hexagonal MnNi in No. 187 / SCAN (remark: not the ground state; doubtful) / average DOS within approximately ±0.2 eV of the Fermi level 1.321 states/eV per atom / Fermi-surface average of v$_{F}$ 2.894 10⁵ m/s
rhombohedral YGaN$_{2}$ in No. 166 / PET-OMAD-S+D3(BJ) (machine-learned potential) / V/N 11.5 Å3/atom
monoclinic NbSe$_{2}$Br$_{2}$ in No. 12, ε$_{biax}$ = +3.6% in the (001) plane, all other strains zero / PBE+D3(BJ) (remark: doubtful) / orientationally averaged electronic relative permittivity ε$_{r}$,∞ 6.858 / orientationally averaged refractive index in the long-wavelength limit 2.619
MoSi6VZr in P2 / MACE-MPA-0 (machine-learned potential) / shear modulus (VRH average) 122.7 GPa / isotropic Young's modulus in the Voigt–Reuss–Hill (VRH) scheme 300.2 GPa / isotropic Poisson ratio (VRH) 0.224 / v$_{L}$ (polycrystal) 8.083 km/s / isotropic aggregate V$_{S}$ 4.822 km/s / Debye temperature from elastic constants 655.9 K